Within HSE06, Si7Se12S2 (I-4, No. 82) (remark: without LO-TO splitting) is found to have a highest-frequency Γ mode without LO–TO splitting of 539 1/cm.